Calculated properties

Task: estimate the DD-PBE0 on HSE06 geometries result for the Si_Ga–Mn_Ga center in gallium(III) nitride (GaN) (charge 0, spin 5/2, about Cs symmetry, nucleus: Ga with 4 N at 1.90 to 1.96 Å, 3.19 Å from the atom with the most spin, mean of 2 alike).
Answer: ⁶⁹Ga nuclear quadrupole coupling eQV_zz/h -11.1 MHz and net spin within the atom's Voronoi cell 0.011 electrons

Task: estimate the HSE06 result for Cd on Ga's site in beta-Ga2O3 in C2/m (charge +1, spin 1, on the Ga site with 6 O at a mean 2.00 Å, about Cs symmetry, nucleus: Ga with 4 O at 1.82 to 1.88 Å, 1.88 Å from the atom with the most spin, mean of 2 alike).
Answer: ⁶⁹Ga nuclear quadrupole coupling eQV_zz/h 17.8 MHz, EFG asymmetry parameter η 0.38, net spin within the atom's Voronoi cell -0.004 electrons, s contribution to the site's PAW-sphere spin magnetisation -0.003 electrons, N_p↑ − N_p↓ in the atom's PAW sphere -0.006 electrons and d-orbital spin population in the atom's PAW sphere 0.005 electrons